Calculated properties

* Sc2GaC MAX phase: DFT (r2SCAN) volumetric mass density 4.13 g/cm^3, cohesive energy per atom 5.25 eV atom⁻¹, density of states at the Fermi level 0.563 per eV per atom
* Ba2SrC6F5 (space group P63/mmc, no. 194): DFT (r2SCAN) lowest plasma energy ħω_p over all polarisations 0.09 eV, ratio of the two largest principal plasma energies (smaller/larger) 1, planar-surface αs 54 %, visible light transmittance of a film 10 nm thick 98 %, −ε′/ε″ (633 nm) 0.00, reflectivity at 633 nm 57 %
* Sr2SnO4 (strontium orthostannate) (space group P42/ncm, no. 138): DFT (r2SCAN) atomic volume 15 Å^3/atom
* TiSeI (space group P21/c, no. 14): r2SCAN+rVV10 (remark: the magnetic order is undecided) net magnetic moment μ 0.3 μB/atom